Computed values

crystal & case & theory & Bader charge of the reacting Cu atom at the transition state [e] & Bader charge of the reacting C atom at the transition state [e] & Bader charge of the reacting H atom at the transition state [e] \\
\hline
bare Cu(111) & reaction imidazole → C3H3N2* + H* (by C-H scission), 0.88 nm² cell & r²SCAN+rVV10 & 0.15 & 0.81 & -0.05 \\